Task: estimate the HSE result for O_N in Ta₄Al₂CN (No. 164) (1 in every 4 substituted) (remark: doubtful).
Answer: ΔE_sub -0.3 eV

Q: What does GGA-PBEsol give for Ti substituting for Al in Fe3Al (Fm-3m) (1 in 8)?
A: The ΔE_sub is 0.0 eV.

Q: What does WC give for Cd_Bi in tetragonal zircon bismuth vanadium tetraoxide (No. 141) (1 in every 6 substituted) (remark: doubtful: it includes the strain energy of another functional's geometry)?
A: The ΔE_sub is 2.6 eV.

Q: What does HSE give for Y_Ti in L12 TiIr₃ (No. 221) (1 in every 8 substituted) (remark: doubtful: it includes the strain energy of another functional's geometry)?
A: The ΔE_sub is 1.8 eV.